Simulation summary

Compound & System & Theory & Remark & EFS relative to isolated neutral passivated site + H2O(g) [eV] \\
\hline
C DB (C3≡C•, central C on a top-layer Si site) near the SiO2/4H-SiC interface (polar faces, model 4) & 0.9 Å into the 4H-SiC from interface 1, the Si face, (0001), of 4H-SiC against SiO2, total charge 0, reaction: C-H + H2O → C-OH + H2 & r2SCAN+rVV10 & one path at one site in one model; the products have a lower arrangement; not checked against measurements & 2.71 \\
near-interface Si dangling bond (back bonds: 2 N, 1 O) in Si2N2O on Si(001) & 3.4 Å into the amorphous Si2N2O from interface 2, total charge 0, reaction: Si-F + H2O → Si-OH + HF & HSE06 hybrid DFT & one path at one site in one model; the end differs between HSE06 and r2SCAN; not checked against measurements & 0.73 \\
O3≡Ge• dangling bond near the GeO2/Ge(001) interface & 3.7 Å into the amorphous GeO2 from interface 2, total charge 0, reaction: Ge-H + H2O → Ge-OH + H2 & HSE06 hybrid DFT & one path at one site in one model; the products have a lower arrangement; not checked against measurements & 0.31 \\
an As dangling bond (backed by one Al, one Ga and one In) near the interface of Al2O3 on As-terminated In0.5Ga0.5As(001) & 1.0 Å into the In0.5Ga0.5As from interface 2, the lower As-terminated (001) face of In0.5Ga0.5As against Al2O3, total charge 0, reaction: As-H + H2O → As-OH + H2 & r2SCAN+rVV10 & one path at one site in one model; an end point may not be fully relaxed; the end is hardly a minimum; not checked against measurements & 0.70 \\
a Si dangling bond (backed by two N and one O) near the interface of Si4O5N2 on Si(001) & 4.1 Å into the amorphous Si4O5N2 from interface 1, total charge 0, reaction: Si-F + H2O → Si-OH + HF & r2SCAN meta-GGA & one path at one site in one model; an end point may not be fully relaxed; the path dips below its end; the products have a lower arrangement; not checked against measurements & 0.60 \\
threefold-coordinated Si with back bonds to one Ge, one O and one Si near the interface of HfO2/SiO2 on Si-strained Si0.75Ge0.25(001) & 0.6 Å into the Si0.75Ge0.25 from interface 1, the upper (001) face of Si0.75Ge0.25 against SiO2, total charge 0, reaction: Si-F + H2O → Si-OH + HF & HSE06 hybrid DFT & one path at one site in one model; not checked against measurements & 0.42 \\
a Si dangling bond (backed by two Si and one O) near the interface of SiO2 on Si(001) & 1.2 Å into the Si from interface 1, total charge 0, reaction: Si-H + H2O → Si-OH + H2 & RPBE & one path at one site in one model; the products have a lower arrangement; not checked against measurements & 0.37 \\
a Ga dangling bond (backed by three N) near the interface of Al2O3 on Al0.25Ga0.75N(0001) & 0.9 Å into the Al0.25Ga0.75N from interface 1, the Ga face, (0001), of Al0.25Ga0.75N against Al2O3, total charge 0, reaction: Ga-H + H2O → Ga-OH + H2 & r2SCAN meta-GGA & one path at one site in one model; the products have a lower arrangement; not checked against measurements & 0.38 \\
a Si dangling bond (backed by three O) near the interface of SiO2 on Si0.75Ge0.25(001) strained to Si & 3.6 Å into the amorphous SiO2 from interface 2, total charge 0, reaction: Si-H + H2O → Si-OH + H2 & HSE06 hybrid DFT & one path at one site in one model; an end point may not be fully relaxed; the products have a lower arrangement; not checked against measurements & -0.50 \\
Si_2O≡Si dangling bond near the interface in Si(001)/SiO2/HfO2 & 0.5 Å into the Si from interface 4, the lower (001) face of Si against SiO2, total charge 0, reaction: Si-H + H2O → Si-OH + H2 & HSE06 hybrid DFT & one path at one site in one model; the products have a lower arrangement; not checked against measurements & -0.15 \\